Calculated properties

Experiment gives SnO2 (P42/mnm) a Young's modulus of 230 GPa (typical, dense ceramic). Experiment gives SnO2 (rutile, P42/mnm) a shear modulus of 101.8 GPa. Within r2SCAN, cassiterite (SnO₂) (spin-unpolarized) is found to have a modulus of rigidity of 97.8 GPa and an E of 253 GPa.